Simulation summary

1. Re at the Σ3 (111)[1-10] symmetric tilt grain boundary in fcc Cu, one solute atom per 0.66 nm²: DFT-PBEsol (remark: the same calculation in r2SCAN missed its lab check) min E_seg vs. substitutional solute in bulk Cu (E_seg < 0: segregation favored) 0.00 eV